Relaxed structures from a DFT study of HCO adsorbed on Ir(211) precovered with 1.6 (Cp) per nm²

They can include metastable forms and reference structures, such as a clean host or a free molecule. Learned potentials proposed many of the starting structures, and made any amorphous part.

A slab (C16H16Ir120O), relaxed in rev-vdW-DF2 with the first 60 atoms held:
153
Lattice="13.643 0 0 -2.7286 13.3674 0 0 0 25" pbc="T T F"
Ir 6.822 0 6
Ir -0.273 1.337 6
Ir 6.276 2.674 6
Ir -0.819 4.01 6
Ir 5.73 5.347 6
Ir -1.364 6.684 6
Ir 5.184 8.02 6
Ir -1.91 9.357 6
Ir 4.639 10.694 6
Ir -2.456 12.031 6
Ir 2.183 0.446 6.788
Ir 8.732 1.782 6.788
Ir 1.637 3.119 6.788
Ir 8.186 4.456 6.788
Ir 1.091 5.792 6.788
Ir 7.64 7.129 6.788
Ir 0.546 8.466 6.788
Ir 7.094 9.803 6.788
Ir 0 11.139 6.788
Ir 6.549 12.476 6.788
Ir 11.187 0.891 7.575
Ir 4.093 2.228 7.575
Ir 10.642 3.565 7.575
Ir 3.547 4.901 7.575
Ir 10.096 6.238 7.575
Ir 3.002 7.575 7.575
Ir 9.55 8.912 7.575
Ir 2.456 10.248 7.575
Ir 9.004 11.585 7.575
Ir 1.91 12.922 7.575
Ir 0 0 8.363
Ir 6.549 1.337 8.363
Ir -0.546 2.674 8.363
Ir 6.003 4.01 8.363
Ir -1.091 5.347 8.363
Ir 5.457 6.684 8.363
Ir -1.637 8.02 8.363
Ir 4.912 9.357 8.363
Ir -2.183 10.694 8.363
Ir 4.366 12.031 8.363
Ir 9.004 0.446 9.151
Ir 1.91 1.782 9.151
Ir 8.459 3.119 9.151
Ir 1.364 4.456 9.151
Ir 7.913 5.792 9.151
Ir 0.819 7.129 9.151
Ir 7.367 8.466 9.151
Ir 0.273 9.803 9.151
Ir 6.822 11.139 9.151
Ir -0.273 12.476 9.151
Ir 4.366 0.891 9.938
Ir 10.914 2.228 9.938
Ir 3.82 3.565 9.938
Ir 10.369 4.901 9.938
Ir 3.274 6.238 9.938
Ir 9.823 7.575 9.938
Ir 2.729 8.912 9.938
Ir 9.277 10.248 9.938
Ir 2.183 11.585 9.938
Ir 8.732 12.922 9.938
Ir 13.338 1.339 10.716
Ir 6.251 2.675 10.723
Ir 12.797 4.006 10.72
Ir 5.712 5.344 10.72
Ir 12.251 6.683 10.732
Ir 5.158 8.016 10.725
Ir 11.715 9.348 10.723
Ir 4.611 10.689 10.727
Ir 11.164 12.017 10.721
Ir 4.066 13.362 10.719
Ir 6.529 12.468 11.448
Ir 2.149 0.434 11.46
Ir 8.7 1.781 11.456
Ir 1.608 3.114 11.453
Ir 8.158 4.464 11.48
Ir 1.066 5.794 11.456
Ir 7.618 7.116 11.483
Ir 0.526 8.471 11.477
Ir 7.079 9.791 11.456
Ir -0.021 11.123 11.479
Ir 4.098 2.225 12.249
Ir 11.188 0.864 12.289
Ir 10.643 3.583 12.278
Ir 3.553 4.913 12.263
Ir 10.093 6.247 12.285
Ir 3.013 7.576 12.321
Ir 9.56 8.914 12.324
Ir 2.454 10.242 12.284
Ir 9.013 11.584 12.28
Ir 1.919 12.912 12.28
Ir -0.001 0.008 13.09
Ir 6.532 1.33 13.132
Ir 5.982 4.006 13.129
Ir 12.55 5.348 13.131
Ir 5.455 6.687 13.119
Ir -1.625 8.017 13.142
Ir 4.919 9.37 13.137
Ir -2.178 10.688 13.107
Ir 4.366 12.036 13.135
Ir -0.548 2.679 13.15
Ir 8.972 0.443 13.771
Ir 1.875 1.778 13.776
Ir 8.421 3.08 13.756
Ir 1.325 4.441 13.774
Ir 0.798 7.094 13.763
Ir 7.329 8.489 13.766
Ir 6.769 11.145 13.752
Ir -0.305 12.512 13.762
Ir 7.852 5.772 13.903
Ir 0.215 9.797 13.913
Ir 4.259 0.914 14.499
Ir 10.805 2.213 14.487
Ir 3.204 6.208 14.538
Ir 3.733 3.551 14.587
Ir 10.287 4.84 14.558
Ir 9.728 7.566 14.561
Ir 2.657 8.882 14.553
Ir 9.216 10.277 14.567
Ir 2.09 11.616 14.557
Ir 8.677 12.963 14.636
C 8.035 5.787 16.083
C 0.435 9.83 16.097
H -2.412 12.973 16.192
C 10.263 12.485 16.288
C 3.804 4.333 16.355
C 9.14 4.817 16.382
C 8.641 7.127 16.371
C 1.537 8.852 16.386
C 10.085 11.017 16.376
C 1.049 11.169 16.389
O 3.541 5.577 16.527
H 7.034 5.575 16.479
H -0.561 9.613 16.506
C 8.667 10.79 16.592
C 8.032 12.137 16.639
H 8.933 3.806 16.733
C 10.357 5.538 16.659
C 10.046 6.979 16.659
H 1.335 7.84 16.739
H 8.023 7.958 16.71
C 2.76 9.567 16.651
H 10.89 10.367 16.725
C 2.456 11.008 16.654
H 0.453 12.008 16.75
C 9.061 13.141 16.725
H 6.991 12.298 16.916
H 11.703 0.785 17.117
H 3.634 9.144 17.148
H 11.23 5.125 17.164
H 10.66 7.708 17.189
H 8.247 9.956 17.156
H 3.086 11.743 17.157
H 4.089 3.78 17.274

A slab (C16H16Ir120O), relaxed in rev-vdW-DF2 with the first 60 atoms held:
153
Lattice="13.643 0 0 -2.7286 13.3674 0 0 0 25" pbc="T T F"
Ir 6.822 0 6
Ir -0.273 1.337 6
Ir 6.276 2.674 6
Ir -0.819 4.01 6
Ir 5.73 5.347 6
Ir -1.364 6.684 6
Ir 5.184 8.02 6
Ir -1.91 9.357 6
Ir 4.639 10.694 6
Ir -2.456 12.031 6
Ir 2.183 0.446 6.788
Ir 8.732 1.782 6.788
Ir 1.637 3.119 6.788
Ir 8.186 4.456 6.788
Ir 1.091 5.792 6.788
Ir 7.64 7.129 6.788
Ir 0.546 8.466 6.788
Ir 7.094 9.803 6.788
Ir 0 11.139 6.788
Ir 6.549 12.476 6.788
Ir 11.187 0.891 7.575
Ir 4.093 2.228 7.575
Ir 10.642 3.565 7.575
Ir 3.547 4.901 7.575
Ir 10.096 6.238 7.575
Ir 3.002 7.575 7.575
Ir 9.55 8.912 7.575
Ir 2.456 10.248 7.575
Ir 9.004 11.585 7.575
Ir 1.91 12.922 7.575
Ir 0 0 8.363
Ir 6.549 1.337 8.363
Ir -0.546 2.674 8.363
Ir 6.003 4.01 8.363
Ir -1.091 5.347 8.363
Ir 5.457 6.684 8.363
Ir -1.637 8.02 8.363
Ir 4.912 9.357 8.363
Ir -2.183 10.694 8.363
Ir 4.366 12.031 8.363
Ir 9.004 0.446 9.151
Ir 1.91 1.782 9.151
Ir 8.459 3.119 9.151
Ir 1.364 4.456 9.151
Ir 7.913 5.792 9.151
Ir 0.819 7.129 9.151
Ir 7.367 8.466 9.151
Ir 0.273 9.803 9.151
Ir 6.822 11.139 9.151
Ir -0.273 12.476 9.151
Ir 4.366 0.891 9.938
Ir 10.914 2.228 9.938
Ir 3.82 3.565 9.938
Ir 10.369 4.901 9.938
Ir 3.274 6.238 9.938
Ir 9.823 7.575 9.938
Ir 2.729 8.912 9.938
Ir 9.277 10.248 9.938
Ir 2.183 11.585 9.938
Ir 8.732 12.922 9.938
Ir 13.344 1.328 10.717
Ir 6.251 2.67 10.72
Ir 12.798 4.002 10.717
Ir 5.705 5.342 10.716
Ir 12.248 6.689 10.722
Ir 5.155 8.024 10.723
Ir 11.713 9.355 10.725
Ir 4.617 10.689 10.729
Ir 11.162 12.02 10.729
Ir 4.069 13.36 10.726
Ir 2.158 0.433 11.454
Ir 8.706 1.768 11.46
Ir 1.612 3.111 11.451
Ir 8.161 4.45 11.453
Ir 1.058 5.794 11.463
Ir 7.611 7.128 11.457
Ir 0.518 8.472 11.479
Ir 7.071 9.81 11.474
Ir -0.018 11.126 11.479
Ir 6.533 12.464 11.478
Ir 4.094 2.224 12.249
Ir 11.191 0.893 12.319
Ir 10.642 3.561 12.274
Ir 3.549 4.913 12.256
Ir 10.1 6.209 12.292
Ir 3.011 7.574 12.319
Ir 9.558 8.931 12.282
Ir 2.458 10.245 12.288
Ir 9.005 11.597 12.288
Ir 1.923 12.913 12.287
Ir 0 0.003 13.133
Ir 6.54 1.341 13.146
Ir -0.536 2.67 13.112
Ir 5.981 4.012 13.138
Ir -1.093 5.349 13.094
Ir 5.45 6.683 13.119
Ir 4.915 9.361 13.13
Ir -2.18 10.699 13.128
Ir 4.368 12.028 13.125
Ir -1.637 8.024 13.153
Ir 8.96 0.469 13.765
Ir 1.874 1.777 13.777
Ir 8.394 3.123 13.752
Ir 1.333 4.441 13.771
Ir 7.885 5.788 13.774
Ir 0.797 7.094 13.763
Ir 7.339 8.426 13.758
Ir -0.309 12.515 13.764
Ir 0.213 9.799 13.907
Ir 6.761 11.118 13.903
Ir 4.264 0.916 14.5
Ir 3.202 6.207 14.534
Ir 9.717 7.558 14.491
Ir 10.851 2.258 14.557
Ir 3.733 3.552 14.585
Ir 10.311 4.935 14.635
Ir 2.65 8.88 14.557
Ir 9.201 10.189 14.563
Ir 2.089 11.615 14.561
Ir 8.634 12.917 14.56
C 0.418 9.834 16.093
C 6.946 11.135 16.081
H -0.778 4.957 16.187
C 11.9 4.464 16.281
C 11.737 2.994 16.363
C 3.801 4.335 16.354
C 1.517 8.853 16.384
C 8.055 10.169 16.385
C 1.036 11.17 16.388
C 7.547 12.478 16.369
O 3.529 5.575 16.526
H -0.585 9.625 16.486
H 5.946 10.918 16.476
C 10.322 2.753 16.59
C 9.674 4.092 16.642
H 12.557 2.35 16.686
C 10.692 5.106 16.726
H 1.312 7.841 16.735
H 7.85 9.159 16.741
C 2.741 9.563 16.655
C 9.267 10.895 16.662
C 2.441 11.006 16.659
H 0.438 12.012 16.74
C 8.952 12.335 16.658
H 6.925 13.306 16.704
H 8.632 4.242 16.922
H 10.595 6.115 17.122
H 9.913 1.914 17.154
H 3.608 9.135 17.161
H 10.138 10.487 17.177
H 3.067 11.738 17.17
H 9.565 13.069 17.183
H 4.094 3.785 17.273
